First-principles data

1. (001) NdCuW2O8 surface (P-1), outermost layer a half-occupied layer of Cu, subsurface O, from the bulk band edges: HSE06 (remark: 4f levels left out) EA 4.48 eV
2. (110) Ho3GaO6 surface (Cmc21), outermost layer O, subsurface Ho, from the bulk band edges: HSE06 (remark: 4f levels left out) EA 1.00 eV
3. KTlBr4 (Pnna), (101) surface, ending in K over Br, from the bulk band edges: HSE06 EA 4.02 eV
4. (11-20) LiCa3OsO6 surface (R-3c), outermost layer Ca2O2, subsurface Ca, from the bulk band edges: r2SCAN EA 1.70 eV
5. Cd4Te3S (Pmm2), (001) surface, ending in half a plane of Cd over 2 Te, from the bulk band edges: r2SCAN+rVV10 EA 4.28 eV
6. (111) In4GeS4 surface (Pa-3), outermost layer a half-occupied layer of S, subsurface 3 S, from the bulk band edges: r2SCAN EA 5.07 eV
7. Sr2CaWO6 (P21/c), (10-1) surface, ending in O over O, from the bulk band edges: r2SCAN EA 2.45 eV
8. (10-11) Rb3V2Br9 surface (P63/mmc), outermost layer Br, subsurface Rb, from the bulk band edges: HSE06 EA 4.38 eV
9. FeIn(AsO4)2 (I-4m2), (100) surface, ending in 2 O over FeInAs2O4, from the bulk band edges: HSE06 EA 5.44 eV
10. TlSn2Br5 (I4/mcm), (001) surface, ending in half a plane of Tl over 2 Br, from the bulk band edges: HSE06 EA 3.20 eV
11. (001) delta-diyttrium trisulfide surface, outermost layer S, subsurface Y, from the bulk band edges: HSE06 EA 3.43 eV
12. Ti2Pt2GaSb (I-42d), (101) surface, ending in TiSb over Pt and TiGa, from the bulk band edges: HSE06 EA 3.29 eV
13. (001) MgMo3S4 surface (P-1), outermost layer MgS, subsurface S, from the bulk band edges: HSE06 EA 3.73 eV
14. CsN3O4 (Pca21), (010) surface, ending in O over O and O, from the bulk band edges: HSE06 EA 3.29 eV
15. (010) La3AlO6 surface (Cmc21), outermost layer 2 O, subsurface O, from the bulk band edges: r2SCAN EA 0.98 eV
16. (110) AgGaGeO4 surface (I-4), outermost layer O, subsurface Ge, from the bulk band edges: r2SCAN EA 5.78 eV